Computed values

gaseous Al(tBu)3, name: tris(tert-butyl)aluminium by PBE0-D3(BJ)//ωB97X-D3(BJ) (remark: not checked against measurements) -> AEA 0.43 eV, anion VDE 1.05 eV
OH-terminated amorphous Al$_2$O$_3$ (7.2 OH nm⁻²), CF3COOH adsorbed, cell footprint 1.11 nm² by transition-state theory on r2SCAN+rVV10 (remark: not checked against measurements; one patch of a glass that a learned potential made; the slab has a lower form) -> E$_a$(molecular desorption, 250 °C) in the Arrhenius rate law 1.38 eV, log10 A (s⁻¹), molecular desorption, 250 °C 18.3, lg(k$_{des}$/s⁻¹), molecular desorption, T = 150 °C 1.9, lg(k$_{des}$/s⁻¹), molecular desorption, T = 250 °C 5.0, lg(k$_{des}$/s⁻¹), molecular desorption, T = 350 °C 7.1, lg(k$_{des}$/s⁻¹), molecular desorption, T = 450 °C 8.6
reaction BrF$_2$(g) + e⁻ → BrF⁺(g) + F(g) + 2e⁻ by CCSD(T)//ωB97X-D3(BJ) (remark: not checked against measurements) -> reaction threshold energy from thermochemistry at 0 K 12.81 eV
low-density amorphous structure of InGaZnO$_4$ at 4.75 grams per cubic centimetre, O atom (bonded to 1 Ga and 2 Zn; 2.73 Å from the defect) at interstitial H (charge -1; as H on metal; nearest metals Ga at 1.6 Å, In at 2.3 Å, Zn at 2.7 Å, Ga at 3.0 Å and Ga at 3.0 Å) by HSE06 on r2SCAN geometries (remark: such values missed their lab check; a learned potential made the glass; usually not the lowest form at this charge; includes a lasting rearrangement of the glass) -> ¹⁷O quadrupole coupling constant (C_Q) 4.22 MHz
hydrogenated amorphous silicon carbonitride (SiCN:H) with 21% H (modelled as Si46N32C26H28), one CO molecule, at one cell's bottleneck, in a ring of 9 Si, 4 C and 5 N atoms, centred 1.4 Å from the nearest atom of the undisturbed glass, closest contact O to H 1.93 Å by rev-vdW-DF2 on r2SCAN+rVV10 geometries (remark: not checked against measurements; the glass is a bond-switching model; for the intact gas, which may also react with the glass) -> activation energy for permeation, from the gas phase to the top of the easiest path through the glass 2.27 eV, diffusion activation energy E$_D$ (maximum along the most favourable pathway through the glass, measured from the most stable site) 2.08 eV
β-Si$_3$N$_4$ in P6$_3$/m, hexagonal, silicon-site indium (InSi), q = -3, In relaxed off-site to a vacancy–interstitial-like geometry, no electron–phonon scattering, defect density 1e20 cm⁻³, isotropic average by PBEsol (partly with r2SCAN force constants) + T-matrix and Boltzmann transport (remark: the same calculation in r2SCAN missed its lab check on dopants that give free carriers; the defect's scattering is probably a little low; this method makes the pure crystal's conductivity far too high; a defect's relative effect may be much too large) -> phonon thermal conductivity degradation (T = 300 K) 69 %
amorphous multicomponent oxide with In, Ga and Zn cations in a mole ratio of 5:1:6, Zn atom (bonded to 4 O; to 5 O without the defect; 2.26 Å from the defect) at interstitial H (charge +1; as a hydroxyl; nearest metals Zn at 2.3 Å, Zn at 2.5 Å, In at 2.5 Å, In at 2.7 Å and In at 2.9 Å) by HSE06 on r2SCAN geometries (remark: such values missed their lab check; a learned potential made the glass; the sign means little, as η is near 1) -> C_Q (e²qQ/h) of ⁶⁷Zn -14.1 MHz
4H-SiC(11$\bar{2}$0) that is otherwise covered with H, reaction CH3* → CH2* + H* (decomposition of an adsorbed fragment; the group's H moves to a surface C atom that is bonded to its site) at two bonded surface atoms (Si-CH3 and bare C), cell cross-section 1.07 nm² parallel to the surface by transition-state theory on ωB97M-V//r2SCAN+rVV10 (remark: r2SCAN+rVV10 missed its lab check on barriers) -> base-10 logarithm of the barrier-crossing rate constant in s⁻¹ at 1100 °C 6.1, base-10 logarithm of the barrier-crossing rate constant in s⁻¹ at 1350 °C 7.2, base-10 logarithm of the barrier-crossing rate constant in s⁻¹ at 1600 °C 8.0
alpha-quartz SiO$_2$ in P3$_2$21, trigonal, silicon-site magnesium (MgSi), overall spin moment 1 μB when the defect charge is +1, 0 μB when it is 0 by r2SCAN (remark: it has rearranged away from the named sites; the same atoms are lower as another defect; the spin is unsure; from an extrapolated curve; such values missed their lab check) -> structural relaxation energy of the q = +1 state from the atomic positions of the q = 0 state 0.75 eV, Huang–Rhys factor on the q = +1 potential energy surface, starting from the q = 0 structure 18
amorphous Ga-Zn oxide (Ga:Zn = 2:1), O atom (bonded to 2 Ga and 1 Zn; 2.62 Å from the defect) at an O vacancy (charge 0; the missing O was bonded to 3 Ga; nearest metals Ga at 1.6 Å, Ga at 1.7 Å, Ga at 2.4 Å, Ga at 2.8 Å and Zn at 3.1 Å) by LAK on r2SCAN geometries (remark: such values missed their lab check; a learned potential made the glass; includes a lasting rearrangement of the glass) -> ¹⁷O quadrupole coupling constant (C_Q) 4.90 MHz
LuIrSi in Pnma, r2SCAN structure, axes b < a < c by HSE06 + Boltzmann transport with a constant mean free path (remark: the same calculation in r2SCAN missed its lab check; the mean Hall coefficient's sign depends on the scattering that is assumed) -> weak-field ordinary Hall coefficient at 295 K with the magnetic field along the a axis 5.55 ×10⁻¹⁰ m³/C, ordinary R$_H$ at 295 K (H ∥ b, low-field limit, negative if electron-like) -2.25 ×10⁻¹⁰ m³/C, low-field ordinary Hall coeff. (295 K, B ∥ c, n-type negative) -18.0 ×10⁻¹⁰ m³/C, 295 K ordinary Hall coeff. (low field, avg. over directions, − for electrons, + for holes) -4.91 ×10⁻¹⁰ m³/C
amorphous ternary oxide containing gallium and zinc in a mole ratio of 1 to 1, O atom (neighbours Ga at 1.85 Å (which has 4 O), Zn at 1.93 Å (3 O), Zn at 2.07 Å (4 O), Zn at 2.14 Å (4 O); 2.88 Å from the defect) at interstitial H (charge 0; as H on metal; nearest metals Zn at 1.7 Å, Zn at 1.9 Å, Ga at 3.1 Å, Zn at 3.4 Å and Ga at 3.6 Å) by r2SCAN (remark: a learned potential made the glass; the structure isn't a minimum in HSE06; this form is never the stable one in HSE06) -> s-orbital spin population in the atom's PAW sphere 0.002 electrons, p spin population ρ$_p$ inside the atom's PAW sphere 0.050 electrons
reaction Rh(Me-amd)* → Rh* + Me-amd* on Si-terminated MnP-type RhSi(011) (axes b < a < c), Me-amd: N,N'-dimethylacetamidinate by RPBE//rev-vdW-DF2 (remark: this method puts whole depositions too far uphill) -> ΔE$_r$ (each adsorbed species calculated separately) 0.14 eV
amorphous multicomponent oxide with In, Ga and Zn cations in a mole ratio of 3:1:2, O atom (bonded to 1 In and 3 Zn at 1.99 to 2.08 Å), defect-free quenched configuration #6 by r2SCAN with semicore states (remark: such values missed their lab check; a learned potential made the glass; the sign means little, as η is near 1) -> ¹⁷O quadrupole coupling constant (C_Q) 2.38 MHz
aqueous-phase scission of the niobium–oxygen bond in NbO(OH)₂-ONbO(OH)₂ (a molecular model for Nb₂O₅) by the HF₂⁻ ion, 3 additional explicit water molecules, 1 M etchant, pathway in which the metal first binds the incoming group by ωB97M-V/SMD//B3LYP-D4 (remark: this method missed its lab check; includes the metal's uptake of water; the metal may hold too few waters; forms with a further bridge, which can be much lower, were left out) -> free energy of the Nb–O bond-breaking transition state TS4 relative to the isolated reactants at 25 °C -45.8 kJ mol⁻¹, ΔG of the product complex vs. separated reactants (25 °C) -46.5 kJ mol⁻¹
SiMe3(NEt2) adsorbed on amorphous Si2N2O with 1.7 NH2, 3.4 OH and 3.4 NH per nm², coverage 0.85 per nm², intact by r2SCAN+rVV10 (remark: one small patch, and a learned potential made the glass; the surface is metastable, as it has a lower form) -> net charge of the adsorbed species by Bader partitioning 0.05 e, adsorption-induced vacuum level shift -0.50 eV
gaseous ZrCl3I, name: trichloroiodozirconium by PBE0-D3(BJ)//ωB97X-D3(BJ) (remark: not checked against measurements; probably a little low, as the bonds to iodine come out too short) -> vertical electron affinity 1.29 eV, anion VDE 2.18 eV
gas-phase abstraction Ir(EtCp)(cod) + H → Ir(cyclo[CH2CH2CHCHCH2CHCHCH])(EtCp) + H2, cod: 1,5-cyclooctadiene by transition-state theory with Eckart tunneling on ωB97M-V//ωB97X-D3(BJ) (remark: not checked against measurements) -> log10 of the bimolecular rate constant in cm³/(molecule·s) at 100 °C (high-pressure limit) -13.1, log10 of the bimolecular rate constant in cm³/(molecule·s) at 200 °C (high-pressure limit) -12.6, log10 of the bimolecular rate constant in cm³/(molecule·s) at 300 °C (high-pressure limit) -12.3, log10 of the bimolecular rate constant in cm³/(molecule·s) at 400 °C (high-pressure limit) -12.0
perovskite SrTiO3 with 1 Ba for Sr in 4 formula units, (111) film at +2% biaxial strain, space group Pm by DD-PBE0 on r2SCAN+rVV10 geometries (remark: not checked against measurements; for one orientation of the dopants) -> computed bandgap energy 3.7 eV
(CH$_3$)$_3$CNH$_2$ on Ru(0001) in the presence of preadsorbed EtCp (1.9 ligands/nm²), 1.59 nm² of surface per periodic cell by rev-vdW-DF2 -> shortest N–Ru bond length between adsorbate and surface 2.26 Å, longest carbon-carbon bond length in the adsorbate 1.54 Å, d(C–N) in the adsorbate 1.50 Å
amorphous multicomponent oxide with In, Ga and Zn cations in a mole ratio of 1:2:1, H atom (neighbours Ga at 1.59 Å (which has 3 O), In at 1.97 Å (5 O); nearest O at 2.64 and 2.69 Å) at an O vacancy holding one H (charge 0; as H on metal; the missing O was bonded to 1 In and 2 Ga; nearest metals Ga at 1.9 Å, In at 2.1 Å, Ga at 2.6 Å, Zn at 2.7 Å and In at 3.3 Å) by LAK on r2SCAN geometries (remark: a learned potential made the glass; this form is never the stable one in HSE06) -> s-orbital spin population in the atom's PAW sphere 0.002 electrons
second transition state in the aqueous cleavage of the Si-N bond of Si(NH2)3-N(SiH3)2 (a cluster model of silicon nitride) by water (helped by ethylenediamine), 3 further explicit waters, etchant at 1 mol/L, associative path; at this point: H transfer by B3LYP-D4/C-PCM -> distance between the central Si and the leaving N 1.791 Å, imaginary frequency (absolute value) 1064 cm^-1
reactant complex of the gas-phase protolysis Ir(MeCp)(cod) + HI → Ir(cod)I + MeCpH, singlet; MeCpH: 1-methylcyclopentadiene, cod: 1,5-cyclooctadiene by PBE0-D3(BJ)//ωB97X-D3(BJ) (remark: not checked against measurements) -> 298 K enthalpy referenced to the isolated reactants -33.0 kJ mol⁻¹
the third transition state in the aqueous cleavage of the Si-Si bond of SiH2(SiH3)-SiH3 (a cluster model of silicon) by HF2⁻, 3 further explicit waters, etchant at 1 mol/L, associative path; at this point: Si-F forms and H transfer by B3LYP-D4/C-PCM -> silicon–silicon separation along the bond to the leaving group 4.274 Å, imaginary frequency (absolute value) 120 cm^-1, Si···F distance for the bond being formed 2.406 Å, angle between the forming bond and the leaving-group bond 92 °